Calculated properties

With r2SCAN, we obtain for rhombohedral F6RhSc (No. 148) an ion-clamped dielectric constant of 2.81, a vibrational part of the static dielectric constant of 3.42, a refraction index of 1.68, an optical birefringence of 0.048, a sub-gap reflectivity R of 0.064 and an electronic polarizability α_e of 9.51 Å³ per formula unit.
Calculations on rhombohedral CrF6Mo (No. 148) (at 600 K) with r2SCAN+U yield a wavenumber below which vibrational modes carry 50% of the heat current of 65 cm^-1 and a wavenumber below which vibrational modes carry 90% of the heat current of 200 cm^-1.
With r2SCAN, we obtain for monoclinic BaF7Nb (No. 11) (at 300 K) a phonon thermal conductivity in the a direction inside one 100 nm grain of 0.70 W/(m·K), a κ_L ∥ b (within one 100 nm grain) of 0.79 W/(m·K) and a phonon thermal conductivity in the c direction inside one 100 nm grain of 0.84 W/(m·K).
Calculations on rhombohedral Mg2O6TeZn (No. 146) with r2SCAN yield a vibrational Helmholtz free energy at 50 K of 73 meV per atom, a vibrational Helmholtz free energy at 100 K of 72 meV per atom, a vibrational Helmholtz free energy at 200 K of 65 meV per atom, a vibrational Helmholtz free energy at 298 K of 51 meV per atom, a vibrational Helmholtz free energy at 600 K of -25 meV per atom and a vibrational Helmholtz free energy at 1000 K of -181 meV per atom.
With HSE06+SOC, we obtain for γ′-GaSe an undoped Seebeck coefficient at 900 K of -325 μV/K.
Calculations on monoclinic CoSeO3·H2O (No. 14) with r2SCAN+U+rVV10 and HSE06 yield a static dielectric constant of 6.2.
Calculations on trigonal AsGeTe3 (No. 162) with r2SCAN+SOC (remark: The undoped crystal's own electrons and holes change the coefficient by 10 μV/K or more up to 10¹⁹ per cm³ at 600 K and up to 10²⁰ at 900 K, and the second set's often at heavier doping and lower temperature too. Those values, of which some even have their sign reversed, hang on the gap, and on giving electrons and holes the same relaxation time. r2SCAN usually makes a gap too narrow. HSE06 gives these bands a gap of 0.53 eV) yield an undoped Seebeck coefficient at room temperature of -332 μV/K, an undoped Seebeck coefficient at 600 K of -154 μV/K and an undoped Seebeck coefficient at 900 K of -91 μV/K.
Calculations on Mg2(PO4)(OH) (Pnma) with r2SCAN yield a shortest H–O bond length of 0.97 angstrom, a shortest P–O bond length of 1.51 angstrom and a shortest Mg–O bond length of 1.92 angstrom.